Q: What does r²SCAN give for Sr on Hf's site next to interstitial H in monoclinic HfO2 (P21/c) (net spin 1 μB at charge -2 and 0 μB at charge -3) (remark: one charge is never the lowest (negative U); the pair isn't bound at some charges; one vibration describes it poorly; the host also self-traps holes; such values missed their lab check)?
A: The emission width at 0 K (hole capture at charge -3) is 0.45 eV.